Simulation summary

| formula | system | method | remark | minimum segregation energy over all sites, relative to a substitutional site in bulk Al (negative if bound) [eV] |
|---|---|---|---|---|
| Ti impurity at the Sigma 11 (332) symmetric tilt boundary about [11̄0] in fcc Al | solute concentration at the boundary of 1 atom/1.12 nm² | RPBE | the same calculation in r2SCAN missed its lab check; may depend on the cell's size | -0.05 |